Simulation summary

GaInGe2Te6 (No. 149) was studied in HSE06+D3(BJ), where its formation energy referenced to the P-31m phases of InGeTe3 and GaGeTe3 equals 1.909 meV per atom.